Simulation summary

With N12, we obtain for a neutral vacant Ru site (site 1 of 2) in Ca$_{2}$Ru$_{2}$O$_{7}$ (space group Imma) (44-atom cell, chemical potentials of the pure elements) (remark: doubtful: it includes the strain energy of another functional's geometry) a defect formation enthalpy ΔH$_{f}$ of 7.00 eV. Calculations on a neutral O interstitial in RaCoTeO6 (space group P312) (27-atom cell, from the pure elements) with mBEEF (remark: doubtful: it includes the strain energy of another functional's geometry) yield a defect formation enthalpy ΔH$_{f}$ of 2.23 eV.